compound & case & theory & remark & principal value of A(⁶⁹Ga) closest to zero [MHz] & gallium-69 hyperfine parameter along the principal axis of second-strongest coupling [MHz] & principal value of A(⁶⁹Ga) with the greatest magnitude [MHz] \\
\hline
wurtzite GaN & Mn$_{\mathrm{Ga}}$-B$_{\mathrm{Ga}}$ associate, charge +1, spin 3/2, about C1 symmetry, nucleus: Ga with 4 N at 1.93 to 2.00 Å, 3.25 Å from the atom with the most spin & HSE06 hybrid DFT & the isotropic part lacks core polarization & 24.0 & 24.2 & 28.5 \\